Calculated properties

MnFeZnAl3 in I4/mmm by HSE06 (remark: doubtful: it relaxed to a cell whose proportions differ from the given one's by over 8%) -> atomic volume 14.6 Å³/atom
Ag1 Ba2 Li1 Sb2 in P-6m2, no. 187 by HSE06 -> average electron effective mass 0.31 m_0